DFT results

Task: estimate the rev-vdW-DF2//r2SCAN+rVV10 result for the reaction [C4H7O]* + Ru(tmm)(CO)3 → [C4H7O]Ru(tmm)(CO)2* + CO (Ru(tmm)(CO)3 = tricarbonyl(trimethylenemethane)ruthenium) at a full inhibitor layer of butanal (bound by butanal → C4H7O* + ½ H2; 5.6 per nm²) on bare TiN(100) surface (in-plane cell area 1.78 nm²) (remark: not checked against measurements; the separated products may be too high).
Answer: reaction energy to the fully separated products, referenced to the separated reactants 2.52 eV

Task: estimate the r2SCAN+rVV10//rev-vdW-DF2 result for CH$_2$C(O)CHC(CH$_2$)O* → CH$_2$C(O)CHC(CH)O* + H* on Co(0001) (remark: not checked against measurements; its magnetic state may differ from rev-vdW-DF2's).
Answer: energy change of the surface reaction, each species adsorbed on its own 0.13 eV